With r2SCAN, we obtain for a TiSi/InP (110) stack an areal energy density of the interface of 0.458 J m-2.
With r2SCAN, we obtain for a PtGe/BP (110) stack an areal energy density of the interface of 1.70 J m-2.
With r2SCAN, we obtain for a ZrN/GaSb (110) stack an areal energy density of the interface of 1.12 J m-2.
With r2SCAN, we obtain for CoSi on In2AsP(110) an areal energy density of the interface of 1.67 J m-2.
Calculations on a Tm/AlGaSb2 (110) stack with r2SCAN yield an areal energy density of the interface of -1.98 J m-2.
Calculations on a HfC/BeTe (001) stack with r2SCAN yield an areal energy density of the interface of 0.882 J m-2.
Calculations on a NiSi2/AlSb (001) stack with r2SCAN yield an areal energy density of the interface of 0.845 J m-2.
Calculations on an Ag/InAlAs2 (001) stack with r2SCAN yield an areal energy density of the interface of 0.764 J m-2.
Calculations on Li on SiGe(110) with r2SCAN yield an areal energy density of the interface of -1.24 J m-2.
With r2SCAN, we obtain for a RhSi/Si (110) stack an areal energy density of the interface of 1.15 J m-2.
Calculations on a V3Si/SiGe (110) stack with r2SCAN yield an areal energy density of the interface of 0.868 J m-2.
With r2SCAN, we obtain for a Ca/Ge (111) stack an areal energy density of the interface of -2.27 J m-2.